monoclinic Ag₂In₂SeS₃ [C2, #5]
functional: HSE06
average distance between In and its 4 nearest neighbours: 2.508 Å

In₂Te₅(I)
functional: r²SCAN+D3(BJ)
average distance between In and its 4 nearest neighbours: 2.830 Å